First-principles data

## amorphous SiO2 with 4.1 × 10¹⁴ F atoms/cm², etch step (*O)SiF3 + HF(g) + H2O(g) → *OH + H2O(g) + SiF4(g) (HF breaking the last Si-O back bond, with H2O as the proton's relay; once the site has reacted with 1 HF), at the Si that starts bonded to F at 1.56, F at 1.57, F at 1.57 and O at 1.61 Å, whose 1.61 Å bond breaks, 1.45 nm² cell
HSE06-D3(BJ)//r²SCAN+rVV10 results
remark: r2SCAN+rVV10 missed its lab check on barriers; one patch of a glass that a learned potential made; one site of one small amorphous model; the saddle may be that of another motion; the surface is metastable, as it has a lower form
E_act (adsorbed reactants → TS): 0.56 eV
TS energy relative to isolated reactants: -0.32 eV
reverse activation barrier with respect to the adsorbed final state: 0.80 eV
max(E_later − E_earlier) over all pairs of states on the reaction pathway, desorption included: 0.95 eV

## H-Ge(100) surface (2×1, 1 H on each dimer atom), etch step (*Ge)2(*GeH)Ge(OH) + H2O(g) + H2O(g) → (*Ge)2Ge(OH)2 + *GeH2 + H2O(g) (H2O breaking the Ge-Ge dimer bond, with a second H2O as the proton's relay), 1.28 nm² cell
HSE06-D3(BJ)//r²SCAN+rVV10 results
remark: r2SCAN+rVV10 missed its lab check on barriers
E_act (adsorbed reactants → TS): 1.26 eV
TS energy relative to isolated reactants: 0.36 eV
reverse activation barrier with respect to the adsorbed final state: 0.85 eV

## Si(100)-2×1 slab with the dangling bond of every dimer atom saturated by one H, reaction Si-H* + AlH3(NMe3) → Si-AlH2(NMe3)* + H2 (ligand exchange on a hydrogen-ended surface), 1.18 nm² cell
RPBE//r²SCAN+rVV10 results
remark: not checked against measurements
E_act (adsorbed reactants → TS): 1.11 eV
TS energy relative to isolated reactants: 1.37 eV
reverse activation barrier E_a,r with respect to the adsorbed products: 1.16 eV

## β-Si3N4(0001) with 6.0 F and 6.0 NH per nm², etch step (*N)2(*NH)SiF + HF(g) → (*N)(*NH)SiF2 + *NH (HF breaking the Si-N back bond (to *N)), 1.50 nm² cell
RPBE//r²SCAN+rVV10 results
remark: r2SCAN+rVV10 missed its lab check on barriers
E_act (adsorbed reactants → TS): 1.33 eV
TS energy relative to isolated reactants: 1.35 eV